Computed values

According to r2SCAN+U, Cr2 F5 K1 O1 (P4/mmm) has a formation energy from the elements of -2.85 eV per atom.